formula  symmetry  case  method  remark  result
a-InGaZnO₄ at a low density of 5.24 g/cm³  -  In atom (with a share of the trapped electrons; neighbours O at 2.04, 2.13 and 2.22 Å; nearest metal In at 2.78 Å; 2.87 Å from the defect) at interstitial H (charge -1; as a hydroxyl; nearest metals Zn at 2.3 Å, Zn at 2.6 Å, In at 2.9 Å, In at 3.0 Å and In at 3.3 Å)  LAK on r2SCAN geometries  such values missed their lab check, which had only other elements; a learned potential made the glass; metals trap two of the electrons, and in HSE06 such forms are almost never as stable as charge +1  quadrupole coupling constant C_Q of ¹¹⁵In -376 MHz; ηQ 0.83
TaF₅ adsorbed on hydroxylated m-HfO₂(1̄11), 2.3 terminal + 2.3 bridging OH nm⁻²  -  associative (non-dissociative) adsorption at 0.76 nm⁻²  RPBE-D3//r2SCAN+rVV10  not checked against measurements; partly dissociated, with a bond stretched by over 18%; distant slab atoms move, so it may depend on the cell's size; counts from the monomer, though the vapour can be largely dimers; a bond of the surface opens  Ead (negative values indicate attraction to the surface) -2.33 eV
Cl–H bond scission of HCl* to Cl* + H* over the Al/Rh termination of RhAl(110)  -  -  RPBE//rev-vdW-DF2  not checked against measurements  reaction energy for separately adsorbed reactants and products -1.17 eV
reaction Zr(N(CH3)2)* → Zr* + N(CH3)2* on Si-terminated ZrSi2(021) (axes c < a < b)  -  -  r2SCAN+rVV10//rev-vdW-DF2  the same calculation in rev-vdW-DF2 missed its lab check; the barrier may be too low, as DFT didn't follow the whole path  Ea from the adsorbed reactant 1.47 eV
amorphous indium zinc oxide with an atomic In:Zn ratio of 1:3  -  16 O atoms (those within 4 Å of the defect) at an O vacancy holding one H (charge -1; as H on metal; the missing O was bonded to 1 In and 3 Zn; nearest metals Zn at 1.5 Å, Zn at 1.8 Å, In at 2.0 Å, Zn at 2.5 Å and Zn at 3.1 Å)  r²SCAN  not checked against measurements; a learned potential made the glass; it may ionize in a larger cell; metals trap two of the electrons, and in HSE06 such forms are almost never as stable as charge +1; without the cell's charged background, about 0.2 eV higher per unit of positive charge  initial-state ⟨EB(defect) − EB(no defect)⟩ for the O 1s level of the same atoms -0.03 eV
an isolated pair of neutral Pd and W atoms  -  lowest electronic state found, head-on collision, by centre-of-mass energy  scalar-relativistic ωB97M-V  not checked against measurements; lacks spin-orbit coupling, which matters here  turning-point distance for a collision energy of 1 eV 1.908 Å; turning-point distance for a collision energy of 3 eV 1.808 Å; turning-point distance for a collision energy of 10 eV 1.629 Å; turning-point distance for a collision energy of 30 eV 1.420 Å; turning-point distance for a collision energy of 100 eV 1.176 Å
amorphous In-Ga-Zn oxide (In:Ga:Zn = 2:1:2)  -  In atom (bonded to 5 O; 3.79 Å from the defect) at interstitial H (charge +1; as a hydroxyl; nearest metals In at 2.5 Å, Ga at 2.7 Å, In at 2.7 Å, In at 2.9 Å and Ga at 2.9 Å)  LAK on r2SCAN geometries  such values missed their lab check, which had only other elements; a learned potential made the glass  quadrupole coupling constant C_Q of ¹¹⁵In -155 MHz
Mo(110) with one threefold-site O atom per two top-layer Mo atoms (2×1 periodicity)  -  O atom (bonded to C, and to 2 Mo of the surface) of intact adsorbed CF3COOH, surface coverage 0.89 nm⁻²  r2SCAN ΔSCF on r2SCAN+rVV10 geometries  its lab check passed, but had no case like this; at best metastable, as a reacted form is lower  EB(O 1s) (EF = 0, calibrated to one experimental line) 532.93 eV
In₀.₅Ga₀.₅P(110) clean surface  -  reaction PH3(g) → PH2* + H* (dissociative adsorption; PH2 goes to the Ga atom and H to the P atom) at two bonded surface atoms (bare Ga and bare P), surface supercell of 1.36 nm²  r2SCAN+rVV10  this method missed its lab check on barriers; one random arrangement of the alloy  activation barrier from the adsorbed state 1.19 eV; apparent activation energy (TS relative to the separated reactants) 0.39 eV; activation energy of the reverse reaction 1.19 eV
wurtzite ZnO(0001) surface, pre-fluorinated with 5.6 bridging F per nm², onto which 1.8 HF per nm² have been adsorbed  -  cell area 1.08 nm²  r2SCAN+rVV10  a rebuilt layer, which a real surface needn't reach; the polar slab has an unscreened field  total number of ruptured back bonds in the cell 6
beta-silicon nitride  P6₃/m  nitrogen-site phosphorus (P_N), charge state 0, C1 symmetry, close to Cs  PBEsol at r2SCAN's lattice  -  average distance between the defect P atom and 3 neighboring Si atoms 2.112 Å
Co(0001) with one in four surface atoms substituted by Ru  -  -  RPBE  the added element's arrangement is assumed  work function 4.86 eV